{"formula": "triclinic YInZn2Si2N6", "sg": "No. 1", "xc": "r²SCAN", "enthalpy of mixing ΔH_mix from the Cc end members YZnSiN3 and InZnSiN3 [meV atom⁻¹]": 3.073}